Simulation summary

Compound; Symmetry; System; Method; Remark; Work function [eV]
W2PtPd3; -; (110)-cut slab, ~9 Å thick, indexed on the ordered crystal's axes, outermost Pd replaced by Ni; PBEsol; -; 5.15
RuCuAl3; I4mm; (110) surface, 6.6 Å film; PBEsol; -; 4.62
Mg4PtPdGe2(11-20) surface; No. 187; 8.8 Å slab; HSE06; doubtful; 4.14
Ir2PtNiAl4(1 1 0) surface; No. 99; 10.4 Å slab; r2SCAN; -; 5.00
MgZnBi; -; neutral Zn vacancy in a sheet, 24-atom cell; r2SCAN; doubtful; 4.23
NiCuAl2(1 1 0) surface; No. 225; 8.2 Å slab; HSE06; -; 4.79
Au4Ag; C2/m; (110) surface, 6.9 Å film; rMS-RPBEl; -; 4.91
Pt3Al2(0001) surface; No. 194; 6.5 Å slab; HSE12; doubtful; 4.93
Rb2NaHgF6; I4/m; (100) surface, 9.2 Å film; vdW-DF3-opt2; -; 7.37
TiSe; -; (11-20) film, about 8 Å thick, with Te for the outermost Se; BLYP; -; 3.80
RhPdZnGa(1 1 0) surface; No. 99; 12.9 Å slab; r2SCAN; -; 4.84
SrAu2Al2(1 0 0) surface; No. 139; 6.5 Å slab; r2SCAN; -; 3.56
Zr2Ta2MoC5(0 1 0) surface; No. 44; 4.5 Å slab; HISS; doubtful; 2.98
TaSe2 (tantalum(IV) selenide); -; point defect S_Se in a sheet, 1 of 24 replaced; vdW-DF-cx; -; 5.68
VIr5(1 0 0) surface; No. 65; 7.6 Å slab; vdW-DF-C09; -; 5.07
MgIrP(1 0 0) surface; No. 62; 12.7 Å slab; LDA; -; 4.46
IrPd5(11-20) surface; No. 187; 8.2 Å slab; vdW-DF3-opt2; -; 5.20
MnNiCu2(1 0 0) surface; No. 119; 3.6 Å slab; r²SCAN+rVV10; -; 4.34
TiPt5(1 0 0) surface; No. 65; 3.9 Å slab; TM; -; 5.34
PdNiIn2Bi(11-20) surface; No. 156; 6.7 Å slab; HSE06; -; 4.20
Co3AlSi5(1 1 0) surface; No. 15; 9.7 Å slab; HSE06; -; 4.70
CoPt2(1 1 0) surface; No. 139; 5.7 Å slab; PBEsol; -; 5.40
Pt2Cu5(0 0 1) surface; No. 15; 13.6 Å slab; r2SCAN; -; 4.68
La2Pd6Al; -; (10-10)-cut slab, ~10 Å thick, indexed on the ordered crystal's axes, outermost La replaced by Lu; PBEsol; -; 3.87